Simulation summary

We ran LDA on Pb₂BiTaO₆ (space group Pmm2) and found that its electron effective mass is 0.51 mₑ. We ran PBE on Sr₂HfTiO₆ (space group I4/m) (remark: doubtful) and found that its electron effective mass is 0.79 mₑ. We ran GLLB-SC on H2O (space group P42nm) (+3.6% uniaxial strain along [001]) and found that its electron effective mass is 0.50 mₑ. When KSrCO₃F (space group P6̄m2) is calculated with GLLB-SC, the electron effective mass is 0.65 mₑ. When Pb2SnZrO6 (space group P4/mmm) is calculated with r2SCAN, the electron effective mass is 0.29 mₑ. We ran PBE on Rb₃Na₂Br₅ (space group I4/mmm) and found that its electron effective mass is 0.39 mₑ. We ran PBE+D3(BJ) on W₂S₃Se (space group P3m1) (+1% uniaxial deformation along [112̄0]) (remark: doubtful) and found that its electron effective mass is 0.51 mₑ. We ran PBEsol on Ca₂OI₂ (space group Cmmm) and found that its electron effective mass is 0.61 mₑ.